First-principles data

In4 S1 Se2 Te1 (space group P3m1, #156) (ordered P3m1 structure with 12% unlike-atom pairs) was studied in PET-OMat-S+D3(BJ) (machine-learned potential), where its ΔEf equals -0.44 eV atom⁻¹.